First-principles data

With r2SCAN meta-GGA, we obtain for rhombohedral Zr8N5 (space group R-3m) a net magnetization of 0.00 μ_B/atom.
Calculations on hexagonal Ni3InSn2 (space group P6/mmm) with r2SCAN meta-GGA yield a net magnetization of 0.00 μ_B/atom.
With r2SCAN+rVV10, we obtain for CsMgCl3 (space group P63/mmc) a net magnetization of 0.00 μ_B/atom.
Calculations on tetragonal Sr5Sn3 (space group I4/mcm) with r2SCAN meta-GGA yield a net magnetization of 0.00 μ_B/atom.
With r2SCAN meta-GGA, we obtain for Sr5Ga2 (space group C2/c) a net magnetization of 0.00 μ_B/atom.
Calculations on PbTe2 (space group I4/mcm) with r2SCAN+rVV10 yield a net magnetization of 0.00 μ_B/atom.
Calculations on La3Cu3Bi4 (space group I-43d) with HSEsol yield a net magnetization of 0.00 μ_B/atom.
Calculations on orthorhombic Mg2SnS4 (space group Pnma) with r2SCAN meta-GGA yield a net magnetization of 0.00 μ_B/atom.